Computed values

Formula	Symmetry	Method	Result	expt.
MgRbHF₂	No. 194	r²SCAN+rVV10	volume 13.8 Å^3/atom	-
beta-Sb₂O₃	-	r2SCAN	ρ 5.66 g/cc; formation energy with respect to competing phases -55 meV atom⁻¹; cohesion energy 4.13 eV atom⁻¹	density = 5.67 g/cm³ (valentinite); Sb2O3 (phase not stated): cohesive energy = 4.0547 eV per atom (0 K)
Al₂CuSrSi	No. 107	r2SCAN	formation energy per atom -0.41 eV atom⁻¹	-
wurtzite ZnO	No. 186	r2SCAN	calculated Kane energy at the minimum direct band gap 3.18 eV	-
Fe₂ReW₂	No. 166	r²SCAN, from the Fermi surface	direction-averaged plasma frequency 4.28 eV	-
BaTeS₂	No. 113	r2SCAN	volume 27.6 Å^3/atom	-
Co₂GdB₆	No. 71	PBEsol	mean linear thermal expansion coefficient at 300 K (full QHA, PBEsol) 6.9 ×10⁻⁶ K⁻¹; fraction of the positive expansion contribution compensated by NTE modes (mode Grüneisen parameter γ_i < 0) at 300 K, calculated with PBEsol 0.0 %	-
CuGaGeTe4	I-4	HSE06	calculated direct band gap 1.23 eV	-
TaSnCuS₅	No. 11	HSE06	calculated direct band gap 1.01 eV	-
Ba₃I₅Cl	No. 38	r²SCAN+rVV10	volume 39.1 Å^3/atom	-
Al₁₂Ti₂₀N₁₃	No. 156	r2SCAN	formation energy per atom -1.33 eV atom⁻¹	-
Al2TeS4	P42/mnm	r²SCAN+rVV10	total magnetic moment per atom 0.00 μB per atom	-
ThAuN	No. 139	r2SCAN	ρ 11.76 g/cc; formation energy with respect to competing phases 33 meV atom⁻¹; cohesion energy 6.11 eV atom⁻¹; DOS at E_F 0.22 per eV per atom	-
YZr2	Cmcm	r2SCAN	volume 26.2 Å^3/atom	-
cinnabar-type HgO	P3121	optB86b-vdW	formation energy per atom -0.40 eV atom⁻¹	formation enthalpy = -89.54 kJ/mol (red hexagonal)
VBeCsO₄	No. 216	an optimally tuned hybrid (PBE-based)	tuned short-range Hartree–Fock exchange fraction 23.3 %; quadratic spread of the Wannier function used to tune the functional 1.54 Å²	-